Calculated properties

Task: estimate the r2SCAN meta-GGA result for a neutral Zr vacancy (V<sub>Zr</sub>) in hexagonal Ga<sub>2</sub>Pd<sub>4</sub>ZrSc (space group P-6m2) (32-atom cell, chemical potentials of the pure elements).
Answer: formation energy E<sub>f</sub> 3.4 eV

Q: What does r2SCAN meta-GGA give for a neutral Ag vacancy (V<sub>Ag</sub>) in orthorhombic Cu<sub>9</sub>Ag (space group Cmmm) (50-site supercell, μ_Cu at the Cu-rich limit)?
A: The formation energy E<sub>f</sub> is 1.4 eV.